formula	space group	method	result
Na2InCrF8	Cmmm	r2SCAN+U	E_form -2.97 eV/atom
Mn3Cr3O8	C2/m	r2SCAN+U	Pugh's ductility index (B/G) 3.01; speed of longitudinal sound waves 7.29 km s⁻¹; transverse sound velocity 3.50 km s⁻¹; average elastic wave velocity vm 3.93 km s⁻¹; Debye temperature (ΘD) 529 K; minimum lattice thermal conductivity 1.6 W/mK
Ca2Ag4ZnAl3	P-4m2	r2SCAN	unscreened Drude ħω_p 6.12 eV; lowest principal unscreened plasma frequency 5.68 eV; lowest volume plasmon energy Ep 9.64 eV; quasi-static Q_LSPR (−ε1/ε2) at 633 nm 1.6; solar absorptance αs (opaque) 22 %; VLT (10 nm film) 38 %
C22H32Na2O16	P-1	r2SCAN+rVV10	shear modulus G 9.2 GPa; Young's modulus of elasticity 24.3 GPa; negative ratio of transverse to axial strain 0.32; mass density 1.52 g cm⁻³; bulk modulus of elasticity 18.9 GPa; universal elastic anisotropy (AU) 2.7
Ag4Au4Sb	I4/mmm	r2SCAN	DOS at EF with SOC 0.30 per eV per atom
HfZr2Al	P4/mmm	r2SCAN	principal EFG component Vzz at the Hf site -3.62 ×10²¹ V/m²; hafnium electric field gradient (EFG) asymmetry parameter 0.00; Hf quadrupolar coupling constant CQ (absolute value) 295 MHz; highest-frequency Hf NQR line 63.1 MHz; principal EFG component Vzz at the Zr site 0.25 ×10²¹ V/m²; zirconium electric field gradient (EFG) asymmetry parameter 0.43
SrPt2In	R-3m	r2SCAN	plasma energy ħω_p 5.27 eV; root mean square (RMS) electron velocity on the Fermi surface 8.67 ×10⁵ m/s; resistivity–mean free path product (ρλ) 16.0 ×10⁻¹⁶ Ω m²; ωp,min 2.43 eV; largest intraband plasma frequency 6.22 eV; ρλ product along the best axis 11.8 ×10⁻¹⁶ Ω m²
KNa5P2	Immm	r2SCAN+rVV10	occupation n_3p per K atom 6.0; mean energy of the filled potassium 3p states measured from the valence band edge -14.73 eV; occupation n_3p per P atom 4.7; mean energy of the filled phosphorus 3p states measured from the valence band edge -0.77 eV